Calculated properties

CdPb3TeS3 (Pmmm) by HSE06 hybrid DFT (remark: doubtful: the cell and its end members may not have kept one structure) -> energy of mixing from Pb3CdS4 and Pb3CdTe4 in the Pmmm structure 66.95 meV/atom